Calculated properties

r2SCAN+rVV10 run on OH adsorbed on GaAs(100)-(2×2), ending in As dimers with one H each, coverage 0.78 per nm², intact (remark: at best metastable, as a reacted form is lower in r2SCAN+rVV10; a bond of the surface opens) finished: shortest bond from adsorbate O to surface Ga = 2.02 Å, largest change in O-H bond length on adsorption = 0.008 Å